First-principles data

Compound; Space group; Functional; Result
beta-AuSe; -; HSE06 + spin-orbit coupling; "m_h* in the heaviest direction 1.0 m_e; density of states effective mass of holes 0.65 m_e; effective density of states for holes at T = 300 K 1.3e+19 per cm³"
monoclinic KZnInCl4; P21/m; r2SCAN+rVV10; "potassium 3p occupation number per atom 6.0; normalized first moment of the occupied K 3p projected density of states about the VBM -12.48 eV; zinc 3d occupation number per atom 10; normalized first moment of the occupied Zn 3d projected density of states about the VBM -5.90 eV; indium 5s occupation number per atom 1.9; normalized first moment of the occupied In 5s projected density of states about the VBM -1.70 eV"
Ca4SnSe5; C2/m; r2SCAN+rVV10; "hole mass 15° off [101] 1.3 m_e; hole mass 4° off [10−1] 2.2 m_e; hole mass along the b-axis 2.6 m_e"
triclinic C6H17NO2P2; P-1; r2SCAN+rVV10; "electron DOS mass m_de 1.2 m_e; 300 K effective density of conduction-band states N_C 3.3e+19 per cm³; energy offset of the second conduction band from the first 0.18 eV; m_h* 37 m_e; density of states effective mass of holes 19 m_e; effective density of states for holes at T = 300 K 2e+21 per cm³"